DFT results

| compound | space group | functional | result |
|---|---|---|---|
| Y2PdPtSb2 | Pm | r²SCAN | occupation n_5s per Sb atom 1.5; barycentre of the filled part of the Sb 5s band referenced to the valence band edge Ev -10.14 eV; occupation n_5p per Sb atom 3.7; barycentre of the filled part of the Sb 5p band referenced to the valence band edge Ev -3.33 eV |
| GdPdGe | Pmmn | r²SCAN | occupation n_5d per Gd atom 2.1; DOS-weighted average of E − EF over occupied Gd 5d states -2.72 eV; occupation n_4f per Gd atom 7.1; DOS-weighted average of E − EF over occupied Gd 4f states -5.43 eV; occupation n_4d per Pd atom 9.2; DOS-weighted average of E − EF over occupied Pd 4d states -3.50 eV |
| Y2Pt8Sb | Amm2 | r²SCAN | occupation n_5p per Sb atom 3.3; DOS-weighted average of E − EF over occupied Sb 5p states -4.60 eV |
| Ba2YPuO6 | I4/m | r2SCAN+U | occupation n_5f per Pu atom 4.6; barycentre of the filled part of the Pu 5f band referenced to the valence band edge Ev -1.52 eV; occupation n_2p per O atom 4.9; barycentre of the filled part of the O 2p band referenced to the valence band edge Ev -1.99 eV |
| Rb4Ce3PrS8 | R-3m | r2SCAN+rVV10 | occupation n_3p per S atom 4.9; barycentre of the filled part of the S 3p band referenced to the valence band edge Ev -3.01 eV |
| Rb2MoBr6 | Fm-3m | r2SCAN+U+rVV10 | occupation n_4p per Rb atom 6.0; barycentre of the filled part of the Rb 4p band referenced to the valence band edge Ev -9.48 eV; occupation n_4d per Mo atom 4.5; barycentre of the filled part of the Mo 4d band referenced to the valence band edge Ev -3.06 eV; occupation n_4p per Br atom 5.4; barycentre of the filled part of the Br 4p band referenced to the valence band edge Ev -1.68 eV |
| Ca3Ce2UAs6 | C2/m | r2SCAN+rVV10 | occupation n_4s per As atom 1.6; DOS-weighted average of E − EF over occupied As 4s states -9.82 eV; occupation n_4p per As atom 4.1; DOS-weighted average of E − EF over occupied As 4p states -1.78 eV |
| NbOCl3 (niobium(V) oxychloride) | P4_2/mnm | r2SCAN+rVV10 | occupation n_4d per Nb atom 2.8; barycentre of the filled part of the Nb 4d band referenced to the valence band edge Ev -2.96 eV; occupation n_2p per O atom 4.7; barycentre of the filled part of the O 2p band referenced to the valence band edge Ev -2.40 eV; occupation n_3p per Cl atom 5.3; barycentre of the filled part of the Cl 3p band referenced to the valence band edge Ev -1.45 eV |
| Zr3TiSn | P2_1/c | r²SCAN | occupation n_4d per Zr atom 3.2; DOS-weighted average of E − EF over occupied Zr 4d states -1.41 eV; occupation n_3d per Ti atom 2.8; DOS-weighted average of E − EF over occupied Ti 3d states -1.05 eV; occupation n_5s per Sn atom 1.3; DOS-weighted average of E − EF over occupied Sn 5s states -7.93 eV |
| BiScO3 (bismuth scandate) | Pcca | r²SCAN | occupation n_2p per O atom 5.0; barycentre of the filled part of the O 2p band referenced to the valence band edge Ev -2.33 eV |
| SrAu3Ga3 | Pmmn | r²SCAN | occupation n_5d per Au atom 9.6; DOS-weighted average of E − EF over occupied Au 5d states -5.02 eV; occupation n_4s per Ga atom 1.4; DOS-weighted average of E − EF over occupied Ga 4s states -6.22 eV; occupation n_4p per Ga atom 2.3; DOS-weighted average of E − EF over occupied Ga 4p states -3.44 eV |
| Ra3EuTa2O9 | P-3m1 | r²SCAN | occupation n_2p per O atom 5.0; DOS-weighted average of E − EF over occupied O 2p states -5.45 eV |
| TaBO4 (tantalum borate) | I4_1/amd | r²SCAN | occupation n_5d per Ta atom 2.3; barycentre of the filled part of the Ta 5d band referenced to the valence band edge Ev -4.40 eV; occupation n_2p per B atom 1.0; barycentre of the filled part of the B 2p band referenced to the valence band edge Ev -5.56 eV; occupation n_2p per O atom 4.9; barycentre of the filled part of the O 2p band referenced to the valence band edge Ev -3.26 eV |
| TlYIn2Cl6 | P2_1/c | r2SCAN+rVV10 | occupation n_5p per In atom 0.8; occupation n_3p per Cl atom 5.4; barycentre of the filled part of the Cl 3p band referenced to the valence band edge Ev -2.67 eV |
| Ag4GaAl7 | P-3m1 | r²SCAN | occupation n_4d per Ag atom 9.8; DOS-weighted average of E − EF over occupied Ag 4d states -5.86 eV; occupation n_4s per Ga atom 1.1; DOS-weighted average of E − EF over occupied Ga 4s states -5.87 eV; occupation n_4p per Ga atom 2.0; DOS-weighted average of E − EF over occupied Ga 4p states -4.65 eV |
| YAgSe2 | P3m1 | r2SCAN+rVV10 | occupation n_4d per Ag atom 9.8; barycentre of the filled part of the Ag 4d band referenced to the valence band edge Ev -3.35 eV; occupation n_4d per Y atom 1.8; occupation n_4p per Se atom 4.8; barycentre of the filled part of the Se 4p band referenced to the valence band edge Ev -2.45 eV |
| Ho6CoTe2 | P-62m | r2SCAN+rVV10 | occupation n_5d per Ho atom 2.2; DOS-weighted average of E − EF over occupied Ho 5d states -1.77 eV; occupation n_3d per Co atom 7.9; DOS-weighted average of E − EF over occupied Co 3d states -1.83 eV; occupation n_5s per Te atom 1.6; DOS-weighted average of E − EF over occupied Te 5s states -12.66 eV |
| Y4ZrAg5 | P4/mmm | r²SCAN | occupation n_4d per Y atom 2.1; DOS-weighted average of E − EF over occupied Y 4d states -1.89 eV; occupation n_4d per Zr atom 3.1; DOS-weighted average of E − EF over occupied Zr 4d states -1.57 eV; occupation n_4d per Ag atom 9.7; DOS-weighted average of E − EF over occupied Ag 4d states -5.23 eV |
| C14H14AgClN4O6 | C2/c | r2SCAN+rVV10 | occupation n_4d per Ag atom 9.8; barycentre of the filled part of the Ag 4d band referenced to the valence band edge Ev -1.89 eV; occupation n_2p per C atom 2.7; barycentre of the filled part of the C 2p band referenced to the valence band edge Ev -5.78 eV; occupation n_2p per O atom 4.7; barycentre of the filled part of the O 2p band referenced to the valence band edge Ev -3.73 eV |
| Pd6Ga2As | P-62m | r²SCAN | occupation n_4s per As atom 1.6; DOS-weighted average of E − EF over occupied As 4s states -12.09 eV; occupation n_4p per As atom 3.4; DOS-weighted average of E − EF over occupied As 4p states -4.94 eV |
| ScIrIn2 | Cmcm | r²SCAN | occupation n_3d per Sc atom 1.7; DOS-weighted average of E − EF over occupied Sc 3d states -2.27 eV; occupation n_5d per Ir atom 8.2; DOS-weighted average of E − EF over occupied Ir 5d states -2.63 eV; occupation n_5s per In atom 1.1; DOS-weighted average of E − EF over occupied In 5s states -6.17 eV |
| Mg2Co5P3 | Cmc21 | r²SCAN | occupation n_3d per Co atom 8.0; DOS-weighted average of E − EF over occupied Co 3d states -2.16 eV; occupation n_3p per P atom 4.0; DOS-weighted average of E − EF over occupied P 3p states -5.46 eV |
| PuZrAs2 | R-3m | r²SCAN | occupation n_6d per Pu atom 2.4; occupation n_5f per Pu atom 5.4; DOS-weighted average of E − EF over occupied Pu 5f states -1.09 eV; occupation n_4d per Zr atom 2.9; DOS-weighted average of E − EF over occupied Zr 4d states -3.08 eV; occupation n_4s per As atom 1.4 |
| ThPu2C2 | R-3m | r²SCAN | occupation n_6d per Th atom 2.3; occupation n_5f per Th atom 0.5; DOS-weighted average of E − EF over occupied Th 5f states -1.93 eV; occupation n_6d per Pu atom 2.1; occupation n_5f per Pu atom 5.2; DOS-weighted average of E − EF over occupied Pu 5f states -1.26 eV |